Calculated properties

r²SCAN run on grain-boundary Ta in fcc Cu, S11 (332)[1-10] symmetric tilt boundary, Γ = 1/1.20 atoms/nm² (remark: this method missed its lab check) finished: segregation energy from a substitutional site in bulk Cu (negative if bound) (most stable site) = -0.42 eV